DFT results

The (100) facet of θ-Al2O3 (space group C2/m, No. 12) (film thickness 5.8 Å) was studied in PBE+D4 (remark: doubtful: it includes the strain energy of another functional's geometry), where its surface formation energy equals 0.90 J m⁻². In the lab, Al2O3 (phase not stated) shows a mean surface energy of 0.905 J/m² (face).
Within WC, O_i⁰ in rutile HfO2 (24-atom supercell) is found to have a computed largest energy gap near the Fermi level of 3.918 eV and a computed ε(lowest unoccupied) − ε(highest occupied) of 3.918 eV. Experimentally, undoped HfO2 (phase not stated) has a band gap of 5.68 eV.
A sheet of PtSe2 was studied in HSE06@PBE, where its computed energy band gap equals 1.92 eV.
Within GGA-PBE, Al1 Bi2 Ga1 O6 (space group R3, No. 146) is found to have an incompressibility of 110 GPa.
The (111) surface of FeSi2 (space group Fm-3m) (9.3 Å film) was studied in GGA-PBE (remark: doubtful), where its net spin moment equals 0.00 Bohr magnetons per atom.
Within PBE+D3, Ag1 P1 Te3 (space group C2/m, No. 12) (remark: doubtful: it relaxed to a cell whose proportions differ from the given one's by over 8%) is found to have a ΔHf of 0.08 eV per atom.
FeB-type TiSi (space group Pnma) was studied in GGA-PBEsol, where its electronic DOS in a window of about ±0.2 eV centered on the Fermi energy equals 0.295 states/eV per atom.
A two-dimensional crystal of Se2 W1 was studied in DFT-LDA, where its electron affinity equals 3.69 eV.